[rev-vdW-DF2//r²SCAN+rVV10] otherwise clean Si(001)-2×1 under +3.0% in-plane strain, reaction PH2* → PH* + H* (decomposition of an adsorbed fragment; the group's H moves to a surface Si atom that is two bonds from its site, and its P atom bonds to a surface Si atom that is two bonds from its site) at the two atoms of one dimer (Si-PH2 and Si-H), 2.51 nm² simulation cell (remark: r2SCAN+rVV10 missed its lab check on barriers; a bare dimer is flat rather than buckled in some state; a spin crossing wasn't calculated; its electronic state is in doubt; on this stretched face a flat dimer may be lower): E_act, greatest rise from an energy minimum to a first-order saddle point = 1.10 eV
[RPBE//r²SCAN+rVV10] otherwise clean pseudomorphic Si0.5Ge0.5(001)-2×1 on Si (−2.0% in-plane strain), reaction SH* → S* + H* (decomposition of an adsorbed fragment; the group's H moves to a surface Si atom that is two bonds from its site) at the two atoms of one dimer (Si-SH and Si-H), 2.36 nm² simulation cell (remark: r2SCAN+rVV10 missed its lab check on barriers; one random arrangement of the alloy; the reference surface relaxed to a lower form): forward reaction barrier, E_a,fwd = 0.60 eV, activation energy of the reverse reaction = 0.42 eV
[HSE06-D3(BJ)//r²SCAN+rVV10] a-Si2N2O with coverages of 1.7 nm⁻² for NH2, 3.4 nm⁻² for OH and 3.4 nm⁻² for NH, etch step (*O)Si(OH)3 + H2O(g) → *OH + Si(OH)4(g) (H2O breaking the last Si-O back bond, with a neighbouring group of the surface as the proton's relay; once the site has reacted with 2 H2O), Si center with Si-O distances of 1.62, 1.63, 1.63 and 1.68 Å before reaction, 1.68 Å bond cleaved, 1.18 nm² simulation cell (remark: r2SCAN+rVV10 missed its lab check on barriers; a barrierless path may exist; a higher saddle may lie on the way; its edge-sharing tetrahedra may be unusually reactive; one patch of a glass that a learned potential made; one site of one small amorphous model; the saddle covers only a later part of the step; the surface is metastable, as it has a lower form): activation energy from the adsorbed state = 0.89 eV, ΔE_TS vs. isolated reactants = 0.22 eV
[r²SCAN+rVV10] dimerized Ge(100)-(2×1), θ(H) = 1 ML, one H on every dimer atom, reaction Ge-H* + ZnEt2 → Ge-Et* + ZnHEt (ligand's swap with surface hydrogen), 1.28 nm² simulation cell (remark: not checked against measurements): activation energy from the adsorbed state = 1.34 eV, energy of the transition state above the separated reactants = 0.76 eV, reverse barrier height with respect to the products in their adsorbed state = 1.47 eV, E_a,overall incl. desorption (largest energy increase from any state to a later one) = 1.34 eV
[HSE06-D3(BJ)//r²SCAN+rVV10 with a CCSD(T) cluster correction] 4H-SiC(0001), with one H on each top Si atom, etch step (*C)3Si• + CH2F2(g) → (*C)3SiF + CH2F(g) (the dangling bond taking F from CH2F2), 0.98 nm² cell (remark: this method missed its lab check on barriers; on the hexagonally stacked one of this polytype's two terraces; semilocal DFT tends to lower or remove radicals' barriers): activation energy from the adsorbed state = 1.18 eV, ΔE_TS vs. isolated reactants = 1.05 eV, energy barrier for the back reaction from the adsorbed product complex = 2.75 eV, effective activation energy E_a,eff (largest rise from any state to any subsequent state, desorption included) = 1.18 eV
[RPBE//r²SCAN+rVV10] adsorbate-free Ir(111), reaction MoCl5 → MoCl4* + Cl* (dissociative adsorption), 1.02 nm² simulation cell (remark: r2SCAN+rVV10 missed its lab check on barriers): activation energy from the adsorbed state = 0.15 eV, energy of the transition state above the separated reactants = -1.11 eV, activation energy of the reverse reaction = 0.26 eV
[r²SCAN on r²SCAN+rVV10 geometries] amorphous ZnSnO3, reaction Zn-O + H2O → Zn-OH + H-O of one molecule with one Zn-O bond, at the bond with the lowest transition state found (remark: barely checked against measurements; a learned potential made the glass; probably about 0.2 eV too low, to judge by coupled cluster on molecules; the search is unsure in glasses with a metal): activation energy relative to the molecule's lowest-energy state next to the bond = 0.47 eV
[HSE06-D3(BJ)//r²SCAN+rVV10] (0001) facet of LaF3, ligand transfer F* + SiFCl3 → Cl* + SiF2Cl2, which hands Cl to a top La atom (originally bonded to 9 F), in-plane supercell area: 1.33 nm2 (remark: r2SCAN+rVV10 missed its lab check on barriers; a lower path may exist; other bonds change too): activation energy from the adsorbed state = 0.36 eV, ΔE_TS (relative to the separated reactants) = -0.49 eV, energy barrier of the back reaction from the adsorbed products = 0.77 eV
[HSE06-D3(BJ)//r²SCAN+rVV10] a-Si3N4 with 4.3 NH2/nm² and 4.3 NH/nm², etch step (*N)SiF3 + HF(g) + NH3(g) → *NH + NH3(g) + SiF4(g) (HF breaking the last Si-N back bond, with NH3 as the proton's relay; once the site has reacted with 2 HF), initial d(Si-F) = 1.58, 1.58, 1.58 Å and d(Si-N) = 1.67 Å at the reacting Si, 1.67 Å bond broken, cell area 1.16 nm² (remark: r2SCAN+rVV10 missed its lab check on barriers; its edge-sharing tetrahedra may be unusually reactive; one patch of a glass that a learned potential made; one site of one small amorphous model; the surface is metastable, as it has a lower form): activation energy from the adsorbed state = 0.72 eV, ΔE_TS vs. isolated reactants = -0.55 eV, activation barrier in the backward direction from an intermediate = 0.46 eV, effective activation energy E_a,eff (largest rise from any state to any subsequent state, desorption included) = 1.30 eV
[ωB97M-V//r²SCAN+rVV10] zinc-blende ZnS(110) with one H2S per top-layer Zn, one third dissociated into SH and H, etch step *Zn + *SH + HI(g) → *Zn-I + H2S(g) (HI turning SH into H2S), in-plane supercell area: 1.22 nm2 (remark: not checked against measurements; a higher saddle may lie on the way; no saddle was found): ΔE‡ relative to the initial state = 0.25 eV
[RPBE//r²SCAN+rVV10] clean GaSb(110), reaction GaCl3(g) → GaCl2* + Cl* (dissociative adsorption; GaCl2 goes to the Sb atom and Cl to the Ga atom) at two bonded surface atoms (bare Ga and bare Sb), 1.58 nm² cell (remark: r2SCAN+rVV10 missed its lab check on barriers): activation energy from the adsorbed state = 0.63 eV, energy of the transition state above the separated reactants = -0.31 eV, activation energy of the reverse reaction = 0.21 eV
[RPBE//r²SCAN+rVV10] α-cristobalite SiO2(101) with a single-silanol density of 4.9 nm⁻², reaction Zr-O-H* + SiMe3(NMe2) → Zr-O-SiMe3* + HNMe2 (next cycle's ligand exchange; following O-H* + ZrCl4 → O-ZrCl3* + HCl and then O-ZrCl3* + H2O → O-ZrCl2(OH)* + HCl and then O-ZrCl2(OH)* + H2O → O-ZrCl(OH)2* + HCl and then O-ZrCl(OH)2* + H2O → O-Zr(OH)3* + HCl; the grafted Zr is bonded to one O and one OH of the surface), computational cell spanning 1.63 nm^2 (remark: r2SCAN+rVV10 missed its lab check on barriers; the barrier may be largely the molecule's release from another site): activation energy from the adsorbed state = 0.37 eV, ΔE_TS (vs. separated reactants) = 0.64 eV, back-reaction barrier from the surface-bound products = 1.11 eV, overall ΔE‡ including the desorption step (greatest rise from any state to any that follows it) = 0.64 eV
[HSE06-D3(BJ)//r²SCAN+rVV10] otherwise clean GaP(110) surface, reaction H* + H* → H2(g) (recombinative desorption) at two bonded surface atoms (Ga-H and P-H), computational cell spanning 1.25 nm^2 (remark: r2SCAN+rVV10 missed its lab check on barriers; a higher saddle may lie on the way): barrier height ΔE‡ = 1.76 eV
[ωB97M-V//r²SCAN+rVV10] otherwise clean Al0.5Ga0.5N(10-10) surface, reaction CH3* + H* → CH4(g) (recombinative desorption) at two bonded surface atoms (Ga-CH3 and N-H), 1.27 nm² simulation cell (remark: r2SCAN+rVV10 missed its lab check on barriers; one random arrangement of the alloy): forward reaction barrier, E_a,fwd = 2.57 eV, reverse barrier height with respect to the products in their adsorbed state = 1.15 eV
[r²SCAN+rVV10] clean GaAs(110), reaction SiH4(g) → SiH3* + H* (dissociative adsorption; SiH3 goes to the As atom and H to the Ga atom) at two top atoms that face each other across a trough (bare Ga and bare As), 1.35 nm² cell (remark: this method missed its lab check on barriers): activation energy from the adsorbed state = 0.55 eV, energy of the transition state above the separated reactants = 0.20 eV, activation energy of the reverse reaction = 0.48 eV, overall energy barrier (largest rise from any state to a later one) = 0.55 eV
[HSE06-D3(BJ)//r²SCAN+rVV10] hydroxylated bixbyite In2O3(111), with 3.4 bridging OH per nm², reaction O-H* + SnCl4 → O-SnCl3* + HCl (first ligand exchange), 1.78 nm² cell (remark: r2SCAN+rVV10 missed its lab check on barriers; a lower path may exist): activation energy from the adsorbed state = 1.36 eV, energy of the transition state above the separated reactants = -0.69 eV, reverse barrier height with respect to the products in their adsorbed state = 0.37 eV, E_a,overall incl. desorption (largest energy increase from any state to a later one) = 1.46 eV
[r²SCAN+rVV10] B/P co-doped amorphous silica (3 B and 2 P per 14 Si, Si28B6P4O75 supercell), reaction B-O + H2S → B-SH + H-O of one molecule with one B-O bond, for the bond that gave the lowest TS in the search (remark: barely checked against measurements; the glass is a bond-switching model; probably about 0.2 eV too low, to judge by coupled cluster on molecules; the attacked bond doesn't fully break; a higher saddle may lie on the way): activation energy relative to the molecule's lowest-energy state next to the bond = 1.50 eV
[HSE06-D3(BJ)//r²SCAN+rVV10] a-Al2O3 surface, F surface density 7.2 nm⁻², ligand transfer F* + Zn(C2H5)2 → C2H5* + ZnF(C2H5), which hands C2H5 to a top Al atom (originally bonded to 2 O and 2 F), in-plane supercell area: 1.11 nm2 (remark: r2SCAN+rVV10 missed its lab check on barriers; one patch of a glass that a learned potential made; the surface is metastable, as it has a lower form): activation energy from the adsorbed state = 0.54 eV, ΔE_TS (relative to the separated reactants) = -0.30 eV, energy barrier of the back reaction from the adsorbed products = 0.31 eV
[r²SCAN+rVV10] (110) facet of CuCl, ligand transfer Cl* + HCOOH → HCOO* + HCl, which hands HCOO to a top Cu atom (originally bonded to 3 Cl), in-plane supercell area: 1.60 nm2 (remark: this method missed its lab check on barriers; a lower path may exist; the whole slab distorted, so it may not be the real surface): activation energy from the adsorbed state = 1.26 eV, ΔE_TS (relative to the separated reactants) = 0.57 eV, energy barrier of the back reaction from the adsorbed products = 0.34 eV
[rev-vdW-DF2 on r²SCAN+rVV10 geometries] hydrogenated amorphous silicon, with 10% H (modelled as H12Si108), reaction Si-H + NH3 → Si-NH2 + H2 of one molecule with one Si-H bond, at one 1.51 Å bond picked for a low product, with the attacked Si bonded to 1 H and 3 Si, and the leaving H to 1 Si (remark: barely checked against measurements; a learned potential made the glass; probably about 0.2 eV too low, to judge by coupled cluster on molecules; the highest of 2 saddles): activation energy relative to the molecule's lowest-energy state next to the bond = 0.68 eV
[r²SCAN+rVV10] hydroxylated β-Ga2O3(010), with 5.8 terminal OH and 5.8 bridging OH per nm², reaction O-ZnMe* + H2O → O-Zn(OH)* + CH4 (co-reactant's ligand exchange; following O-H* + ZnMe2 → O-ZnMe* + CH4; the grafted Zn is bonded to one O and two OH of the surface), 1.37 nm² cell (remark: this method missed its lab check on barriers): activation energy from the adsorbed state = 1.09 eV, energy of the transition state above the separated reactants = 0.17 eV, reverse barrier height with respect to the products in their adsorbed state = 0.52 eV
[rev-vdW-DF2//r²SCAN+rVV10] mono-H-terminated diamond(111) (one H per top C), etch step (*C)2CH2 + H(g) → (*C)CH3 + *C• (H• breaking the C-C back bond; once the site has reacted with 1 H2), in-plane supercell area: 0.88 nm2 (remark: r2SCAN+rVV10 missed its lab check on barriers; semilocal DFT tends to lower or remove radicals' barriers): activation energy from the adsorbed state = 0.93 eV, ΔE_TS (relative to the separated reactants) = 0.75 eV, overall barrier (largest rise from any state to a later one) = 0.93 eV
[rev-vdW-DF2//r²SCAN+rVV10] GaN(10-10) with coadsorbed NH2 (one on each surface Ga) and H (one on each surface N), etch step *Ga + *NH + HF(g) + NH3(g) → *Ga-F + *NH-H + NH3(g) (HF splitting its H-F bond over Ga and NH, with NH3 as the proton's relay), lateral cell size: 0.99 nm² (remark: not checked against measurements; a barrierless path may exist; a higher saddle may lie on the way; other bonds change too; the saddle covers only a later part of the step): E_act (from an intermediate) = 0.61 eV, ΔE_TS vs. isolated reactants = -0.68 eV, effective activation energy E_a,eff (largest rise from any state to any subsequent state, desorption included) = 1.34 eV
[r²SCAN+rVV10] clean Si(001)-2×1 at an in-plane strain of −3.0%, reaction Bi (adatom) + Si (top layer) → Bi (top layer) + Si (adatom) (an adatom's exchange into the top layer), 2.22 nm² simulation cell (remark: not checked against measurements): forward reaction barrier, E_a,fwd = 1.33 eV, activation energy of the reverse reaction = 1.28 eV
[rev-vdW-DF2//r²SCAN+rVV10] amorphous HfO2 surface with 6.7 OH nm⁻², etch step *Hf + *OH + HCl(g) → *Hf-Cl + H2O(g) (HCl turning OH into H2O), in-plane supercell area: 1.19 nm2 (remark: not checked against measurements; a barrierless path may exist; a higher saddle may lie on the way; a lower path may exist; one patch of a glass that a learned potential made; the saddle covers only a later part of the step): ΔE‡ relative to the initial state = 0.03 eV, ΔE_TS (relative to the separated reactants) = -0.49 eV
[rev-vdW-DF2//r²SCAN+rVV10] clean AlAs(110), reaction H2S(g) → SH* + H* (dissociative adsorption; SH goes to the Al atom and H to the As atom) at two bonded surface atoms (bare Al and bare As), 1.36 nm² cell (remark: r2SCAN+rVV10 missed its lab check on barriers): activation energy from the adsorbed state = 0.87 eV, ΔE_TS (vs. separated reactants) = -0.13 eV, activation barrier for the reverse reaction = 1.03 eV